Relaxed structures from a DFT study of Bi on Si's site in SiO2 (P3221)

They can include metastable forms, forms that only their symmetry keeps from distorting, and reference structures, such as a clean host or a free molecule. Many lattices were held, and may come from another functional. Learned potentials proposed many of the starting structures, and made any amorphous part.

A supercell with the defect (1 Bi, 96 O and 47 Si atoms, net moment 1 μB), relaxed in HSE06:
144
Lattice="-12.2981 4.2602 0 -2.4596 -12.7805 0 7.3788 4.2602 10.8321" pbc="T T T"
Si -8.444 -6.289 0.025
Si -11.023 -2.05 0.002
Si -6.102 -1.98 -0.001
Si -1.195 -2.006 0.028
Si -8.556 2.27 0
Bi -13.555 -6.017 0.089
O -6.979 -6 0.626
O -2.174 -6.01 0.593
O -11.594 -5.871 0.563
O -12.024 2.47 0.639
O -7.092 2.501 0.629
O -4.555 -10.307 0.666
O -4.651 -1.785 0.671
O -9.603 -1.736 0.694
O -12.041 -2.59 1.137
O -7.122 -2.485 1.137
O -4.604 1.832 1.139
O -4.572 -6.754 1.191
O -2.194 -2.466 1.214
O -9.554 1.758 1.161
O -9.341 -6.84 1.261
O -2.273 -11.392 1.566
Si -1.197 -6.554 1.758
Si -10.821 -6.521 1.822
Si -6.036 -6.532 1.822
Si -3.67 -2.31 1.841
Si -8.556 -2.226 1.818
Si -11.015 1.99 1.797
Si -6.068 2.024 1.779
Si -3.752 -10.866 1.964
O -11.586 -7.845 2.334
O -1.764 -7.96 2.353
O -6.569 -7.924 2.428
O -4.152 -3.726 2.443
O 0.776 -3.655 2.446
O -6.551 0.631 2.426
O -9.033 -3.616 2.471
O -2.034 0.626 2.533
O -1.082 -5.46 2.94
O 1.336 -1.126 2.932
O -6.018 3.14 2.943
O -3.65 -9.669 3.047
O -6.011 -5.45 3.019
O -8.448 -1.098 2.969
O -10.787 -5.476 3.055
O -3.696 -1.266 3.076
Si -10.039 4.314 3.518
Si -7.509 -8.531 3.594
Si -2.65 -8.528 3.597
Si -5.076 -4.297 3.643
Si -0.153 -4.308 3.592
Si -7.478 0.024 3.602
Si -9.903 -4.272 3.656
Si -2.807 -0.099 3.733
O -3.517 -7.339 4.23
O 1.348 1.172 4.227
O -8.419 -7.383 4.259
O -10.865 -3.16 4.306
O -1.091 -3.179 4.252
O -5.998 -3.136 4.266
O -8.38 1.184 4.261
O -3.732 0.99 4.461
O -9.067 3.71 4.643
O -1.667 -9.117 4.731
O 0.791 -4.925 4.744
O -6.533 -0.622 4.735
O -4.101 3.589 4.721
O -8.928 -4.854 4.799
O -4.158 -4.893 4.829
O -1.733 -0.689 4.778
Si -8.508 2.38 5.335
Si -8.488 -6.271 5.424
Si -3.613 -6.278 5.442
Si 1.324 -6.276 5.437
Si -1.156 -2.054 5.407
Si -6.05 -1.999 5.412
Si 1.297 2.28 5.394
Si -3.67 2.237 5.48
O -7.06 2.811 5.916
O 0.302 -1.762 6.021
O 2.751 2.513 6.045
O -7.04 -6.077 6.088
O -2.168 -6.012 6.098
O -4.598 -1.792 6.084
O -9.55 -1.718 6.128
O -2.197 2.437 6.092
O 2.794 -2.364 6.515
O -4.607 -6.881 6.566
O 0.296 -6.786 6.568
O -2.13 -2.566 6.583
O -7.08 -2.454 6.564
O 0.289 1.787 6.551
O -7.08 6.042 6.555
O -4.691 1.896 6.675
Si -6.201 2.186 7.127
Si -6.049 -6.617 7.236
Si -1.139 -6.51 7.237
Si -3.582 -2.312 7.229
Si 1.336 -2.201 7.18
Si -1.153 1.984 7.239
Si 3.767 2.031 7.202
Si -8.51 -2.227 7.256
O -6.973 0.822 7.491
O -4.074 -3.714 7.846
O 0.863 -3.597 7.837
O -1.67 -7.878 7.893
O -9.01 -3.612 7.899
O -1.613 0.592 7.904
O 3.257 0.661 7.877
O -4.181 4.811 7.885
O 1.371 -1.083 8.344
O 3.842 3.166 8.347
O -5.928 -5.513 8.393
O -1.001 -5.379 8.377
O 3.885 -5.387 8.449
O -3.483 -1.186 8.383
O -1.078 3.125 8.381
O -6.16 3.16 8.41
Si -7.617 0.225 8.835
Si 2.326 -8.505 9.028
Si -5.056 -4.299 8.989
Si -0.054 -4.238 9.004
Si 2.293 0.051 9.019
Si -0.16 4.277 9.035
Si -2.557 -0.049 9.052
Si -5.142 4.237 9.052
O -6.076 -3.156 9.462
O 3.684 -3.015 9.59
O 1.345 1.196 9.637
O 1.397 -7.364 9.678
O -1.003 -3.13 9.682
O -3.483 1.105 9.678
O -6.052 5.39 9.707
O -1.111 5.415 9.664
O -6.345 -0.024 9.803
O 0.908 -4.849 10.15
O -4.156 -4.856 10.214
O -1.634 -0.664 10.224
O 3.191 -0.549 10.223
O -4.218 3.569 10.19
O 5.682 3.631 10.202
O 0.772 3.677 10.209
Si 1.358 -6.236 10.828
Si 3.726 -1.95 10.811
